Calculated properties

electron-attachment-induced fragmentation of vapor-phase TaF4(NH2) into TaF3(NH2)⁻ and neutral F by B2GP-PLYP-D3(BJ)//ωB97X-D3(BJ) (remark: not checked against measurements) → minimum energy thermochemically required for the reaction at 0 K 4.82 eV
the gas-phase dissociative ionization e⁻ + ZrCl(OEt) → Zr(OEt)⁺ + Cl + 2 e⁻ by B2GP-PLYP-D3(BJ)//ωB97X-D3(BJ) (remark: not checked against measurements; a ground state's spin is unsure) → minimum energy thermochemically required for the reaction at 0 K 11.01 eV
gas-phase dissociative electron attachment e⁻ + AlH2Et → AlH2 + C2H5⁻ by CCSD(T)//ωB97X-D3(BJ) (remark: not checked against measurements) → minimum energy thermochemically required for the reaction at 0 K 3.48 eV
gas-phase dissociative electron attachment e⁻ + Zr(NH2)2(NMe2) → Zr(NH2)(NMe2) + NH2⁻ by ωB97M-V//ωB97X-D3(BJ) (remark: not checked against measurements; a ground state's spin is unsure; spin-contaminated) → minimum energy thermochemically required for the reaction at 0 K 3.82 eV
gas-phase dissociative ionization e⁻ + HfCl2(OtBu) → HfCl(OtBu)⁺ + Cl + 2 e⁻ by ωB97M-V//ωB97X-D3(BJ) (remark: not checked against measurements) → minimum energy thermochemically required for the reaction at 0 K 11.81 eV
gas-phase electron-impact dissociative ionization e + HfHCl3 → HfHCl2⁺ + Cl + 2e by r2SCAN-D4//ωB97X-D3(BJ) (remark: not checked against measurements) → minimum energy thermochemically required for the reaction at 0 K 13.01 eV
gas-phase ion-pair formation e⁻ + HfCl3(NHtBu) → HfCl3⁻ + NHtBu⁺ (rearranged) + e⁻ by PBE0-D3(BJ)//ωB97X-D3(BJ) (remark: not checked against measurements) → minimum energy thermochemically required for the reaction at 0 K 8.19 eV
electron ionization of gaseous RuI2(CO)4 with neutral loss of RuI2(CO)3 to leave CO⁺ and 2 free electrons by B2GP-PLYP-D3(BJ)//ωB97X-D3(BJ) (remark: not checked against measurements) → minimum energy thermochemically required for the reaction at 0 K 15.41 eV
electron-impact fragmentation of Te(NCO)2 gas into the positive ion Te(NCO)⁺ and the negative ion NCO⁻ by r2SCAN-D4//ωB97X-D3(BJ) (remark: not checked against measurements) → minimum energy thermochemically required for the reaction at 0 K 7.67 eV
gas-phase dissociative ionization e⁻ + Si(SiMe3)Cl3 → SiCl3 + SiMe3⁺ + 2 e⁻ by r2SCAN-D4//ωB97X-D3(BJ) (remark: not checked against measurements) → minimum energy thermochemically required for the reaction at 0 K 9.59 eV
gas-phase ion-pair formation e⁻ + FeCp(SiH3)(CO)2 → Fe(SiH3)(CO)2⁺ + Cp⁻ + e⁻ by ωB97M-V//ωB97X-D3(BJ) (remark: not checked against measurements; the double hybrid and the other functionals disagree; spin-contaminated) → minimum energy thermochemically required for the reaction at 0 K 9.46 eV
the gas-phase dissociative ionization e⁻ + c-C4H3F5 → C4H3F4⁺ (SMILES F[C]1CC(F)C1(F)F) + F + 2 e⁻, parent molecule: 1,1,2,2,3-pentafluorocyclobutane by r2SCAN-D4//ωB97X-D3(BJ) → minimum energy thermochemically required for the reaction at 0 K 13.43 eV
ion-pair dissociation of gaseous GaI into Ga⁺ and I⁻ by electron impact by ωB97M-V//ωB97X-D3(BJ) (remark: not checked against measurements) → minimum energy thermochemically required for the reaction at 0 K 6.34 eV
gas-phase EI fragmentation pathway Se(NCO)2 + e⁻ → [Se(NCO)]⁺ + NCO + 2e⁻ by CCSD(T)//ωB97X-D3(BJ) (remark: not checked against measurements) → minimum energy thermochemically required for the reaction at 0 K 11.59 eV
the gas-phase ion-pair formation e⁻ + RuCpCl → RuCl⁺ + Cp⁻ + e⁻ by ωB97M-V//ωB97X-D3(BJ) (remark: not checked against measurements; unsure, as CCSD(T) disagrees) → minimum energy thermochemically required for the reaction at 0 K 10.75 eV
gas-phase dissociative ionization e⁻ + Si(OH)(OEt) → Si(OEt) + OH⁺ + 2 e⁻ by ωB97M-V//ωB97X-D3(BJ) (remark: not checked against measurements) → minimum energy thermochemically required for the reaction at 0 K 18.35 eV